Simulation summary

ωB97M-V//ωB97X-D3(BJ) run on gas-phase dissociation HfF4(SMe2)⁻ (in loosely held pieces) → HfF3(SMe2)⁻ (as loosely held pieces) + F (remark: not checked against measurements) finished: dissociation energy D_0 = 6.88 eV
RPBE//r2SCAN+rVV10 run on pristine Cu(111), inhibitor layer of hexanethiol (bound by HexSH → C6H13S* + ½ H2), surface cell area 1.48 nm² (remark: r2SCAN+rVV10 missed its lab check on layers' densities and losses) finished: ΔE_rxn per added molecule, 4 → 4.7 nm⁻² = -0.76 eV, ΔE_rxn per added molecule, 4.7 → 5.4 nm⁻² = 1.45 eV, ΔE_rxn per added molecule, 5.4 → 6.1 nm⁻² = 0.05 eV, ΔE_rxn per added molecule, 6.1 → 6.7 nm⁻² = 7.30 eV
harmonic transition-state theory on optB88-vdW//rev-vdW-DF2 run on bond scission of adsorbed CHNH that gives CH* and NH* on the Al-terminated (110) surface of Al3Ti (remark: the same calculation in rev-vdW-DF2 missed its lab check on barriers) finished: log10 of the forward rate constant in s⁻¹ at 200 °C = 8.3, log10 of the forward rate constant in s⁻¹ at 300 °C = 9.1, log10 of the forward rate constant in s⁻¹ at 400 °C = 9.8, log₁₀(k_−1/s⁻¹), reverse step, per site with θ = 1 for each reacting adsorbate, T = 300 °C = -2.0
r2SCAN+rVV10 run on Se-site In in free-standing InSe single layer (remark: not checked against measurements) finished: neutral formation energy referenced to solid In and solid Se = 3.18 eV, E_form of the neutral defect, In-rich = 1.98 eV, E_form of the neutral defect, Se-rich = 4.38 eV
r²SCAN run on 2H-AlN, Ni_Al defect, total spin moment of 3 μB in the 0 charge state and 2 μB in the -1 charge state (remark: such energies were too low in their lab check) finished: vertical emission energy for radiative capture of an electron by the defect in charge state 0 = 2.28 eV, vertical absorption energy for exciting an electron from the defect at charge -1 to the conduction band = 3.47 eV, vertical luminescence energy for valence-band hole capture, initial defect charge -1 = 1.43 eV, vertical hole photoionization energy of the defect in charge state 0 = 2.63 eV
r²SCAN run on S occupying Sc sites at the coincidence-lattice interface of Al3Sc(111) against Ti-terminated TiN(111), 0.87 nm² of interface per solute atom, surface cell ratio 1:4, relative rotation 0°, residual TiN strain -3.4% / -3.4% (remark: not checked against measurements; an idealized interface, with no sites tried inside the TiN) finished: E_seg,min (from a substitutional site in bulk Al3Sc, negative if bound) = -2.22 eV
HSE06 on r2SCAN geometries run on non-crystalline In–Ga–Zn oxide with [In]:[Ga]:[Zn] = 2:2:1, Zn atom (bonded to 4 O at 1.93 to 2.06 Å), quenched sample no. 2, free of defects (remark: such values missed their lab check; a learned potential made the glass) finished: ⁶⁷Zn quadrupolar coupling constant C_Q = -12.7 MHz
RPBE//rev-vdW-DF2 run on RhCl3* on Al/Rh-terminated RhAl(110) (remark: the same calculation in rev-vdW-DF2 missed its lab check on binding energies; some starts fell apart, so it may be short-lived) finished: ΔG of adsorption at 200 °C and a pressure of 10 Pa, harmonic adsorbate model = -1.60 eV, ΔG of adsorption at 300 °C and a pressure of 10 Pa, harmonic adsorbate model = -1.32 eV, ΔG of adsorption at 400 °C and a pressure of 10 Pa, harmonic adsorbate model = -1.05 eV